First-principles data

HSE06 (partly with r²SCAN force constants) + T-matrix and Boltzmann transport predicts that a Ga dopant on a C site (Ga$_{C}$) in 3C-SiC (charge +2, 3 unpaired electrons, no free-carrier scattering) (remark: the same calculation in r2SCAN missed its lab check on dopants that give free carriers; the defect's scattering is probably a little low; leaves out scattering by the defect's spin or reorientation; may not be converged in the phonon mesh; rough, as it's largely extrapolated to long waves; from a small supercell, whose images affect the defect strongly) has a 300 K lattice thermal conductivity at a defect density of 1E21 cm-3 of 75.6 W/m-K.